The vacancy–Na complex (V(Mg)–Na(Mg)) in B1 MgO (charge +1, spin 2, about C2v symmetry, nucleus: Na with 6 O at 2.21 to 2.25 Å, part of the defect, 2.25 Å from the atom with the most spin) was studied in r²SCAN on HSE06 geometries, where its quadrupole coupling eQVzz/h of ²³Na equals -1.59 MHz and its net spin on the atom (in its Voronoi cell) equals -0.004 electrons.

Within r²SCAN+rVV10 with HSE06 band edges, Pd substituting for Mg in MgZnSe2 (P-4m2) (ordered alloy) (remark: a charge may not be stable) is found to have a lowest stable charge of -2 e.